Calculated properties

gas-phase dissociation Al(SiMe3)Cl → Al(SiMe3) + Cl; ωB97M-V//ωB97X-D3(BJ) (remark: not checked against measurements); ΔE_diss(0 K) 3.97 eV
low-density amorphous InGaZnO4 (4.75 g/cm³), O atom (bonded to 1 In, 1 Ga and 1 Zn at 1.82 to 2.07 Å) (the higher in coupling of 2 such), no defects, quench #6; r2SCAN with semicore states (remark: such values missed their lab check; a learned potential made the glass); ¹⁷O quadrupolar coupling constant C_Q 5.48 MHz